Simulation summary

## gaseous AsH(OiPr)2⁺, doublet, cation of: diisopropoxyarsine
ωB97X-D3(BJ) results
Hirshfeld charge q(As): 0.63 e
net Hirshfeld charge on the single-atom hydrogen ligand of the central arsenic: 0.08 e
least positive Hirshfeld charge on one isopropoxo ligand: 0.14 e
most positive Hirshfeld charge on one isopropoxo ligand: 0.15 e
Hirshfeld spin on As: 0.48
Hirshfeld spin population on the terminal H atom bonded to the central As: 0.11